Simulation summary

r2SCAN gives the (11-23) surface of Zr3O2 (space group R-3c) a work function of 3.40 eV.